DFT results

formula, space group, case, functional, remark, surface energy σ [J m⁻²]
SrIrZn2, R-3m, "(11-20) surface, 10.7 Å film", LDA, doubtful: it includes the strain energy of another functional's geometry, 1.27
MgWRh2, P4/mmm, "(110) surface, 8.1 Å film", r2SCAN, -, 2.14
(100)-oriented MoFe4 surface, #87, 9.6 Å thick layer, r2SCAN, doubtful, 2.71
(100)-oriented V2In surface, #139, 7.9 Å thick layer, PET-OMat-S (machine-learned potential), -, 1.96
(100)-oriented SrAgAl2Si surface, #44, 4.2 Å thick layer, HSE06, doubtful: it includes the strain energy of another functional's geometry, 0.97
(101)-oriented Ni2AuSn surface, #139, 4.4 Å thick layer, PBEsol, -, 1.17
La6SbBi5, C2/m, "(010) surface, 20.8 Å film", rev-vdW-DF2, doubtful: it includes the strain energy of another functional's geometry, 1.00
(100)-oriented GaAl2AsSb2 surface, #119, 4.2 Å thick layer, HISS, doubtful: it includes the strain energy of another functional's geometry, 0.57
(001)-oriented WTiO4 surface, #4, 15.2 Å thick layer, WC, doubtful: it includes the strain energy of another functional's geometry, 1.88
RbNaTlBi, R3m, "(11-20) surface, 5.3 Å film", r2SCAN, -, 0.24
Ti4NiAl7, Immm, "(001) surface, 12.0 Å film", EAM (force field), -, 1.19
(11-20)-oriented InGaAl3P5 surface, #160, 3.9 Å thick layer, r2SCAN, -, 0.72
(100)-oriented CaGa2SiN4 surface, #121, 4.9 Å thick layer, PBEsol, -, 2.01
(10-10)-oriented Mg4Pd2Ag3 surface, #164, 15.6 Å thick layer, AM05, doubtful: it includes the strain energy of another functional's geometry, 1.37
(010)-oriented Ge2Si2C surface, #8, 3.6 Å thick layer, r2SCAN+rVV10, -, 1.11
(11-20)-oriented Hf10Ga6N surface, #162, 7.9 Å thick layer, PBEsol, -, 2.16
(0001)-oriented RhPt2Al4 surface, #166, 13.7 Å thick layer, r2SCAN+SOC, doubtful: it includes the strain energy of another functional's geometry, 1.57
(010)-oriented LuHOSe surface, #11, 7.8 Å thick layer, HSE06, -, 0.62
(10-10)-oriented CaCu2Si surface, #194, 7.0 Å thick layer, WC, doubtful: it includes the strain energy of another functional's geometry, 1.63
(101)-oriented PtAu5Ag4 surface, #123, 11.3 Å thick layer, N12, doubtful: it includes the strain energy of another functional's geometry, 1.15
(001)-oriented NbW6Mo5 surface, #71, 6.7 Å thick layer, LDA, doubtful: it includes the strain energy of another functional's geometry, 3.71
(100)-oriented SnZn2Sb2 surface, #108, 16.6 Å thick layer, BLYP, doubtful: it includes the strain energy of another functional's geometry, 0.09
Nb2Mo, I4/mmm, "(001) surface, 14.6 Å film", SG4, -, 2.90
(110)-oriented SrLaAuGe surface, #216, 10.6 Å thick layer, HISS+SOC, doubtful: it includes the strain energy of another functional's geometry, 0.67